Computed values

Compound & Space group & Case & Method & Result \\
\hline
eta-Hf$_3$N$_2$ & R-3m, no. 166 & uniaxial strain ∥ [0001]: +2%, transverse dimensions constant & PBE & DOS near E$_F$ (about ±0.2 eV) 0.328 states/eV per atom; strain energy per atom 6.527 meV/atom; uniaxial stress (tension positive) 7.390 GPa \\
TaPt$_2$S$_6$ & C2/m, no. 12 & cell parameters taken from TaPt$_2$Se$_6$ & rev-vdW-DF2 & DOS near E$_F$ (about ±0.2 eV) 0.541 states/eV per atom \\
WReS$_4$ & P-6m2, no. 187 & at 2 GPa & rSCAN & DOS near E$_F$ (about ±0.2 eV) 0.568 states/eV per atom \\
HfScAuGa & F-43m & - & LDA & DOS near E$_F$ (about ±0.2 eV) 1.265 states/eV per atom; mean carrier speed at the Fermi energy 2.027 10⁵ m/s \\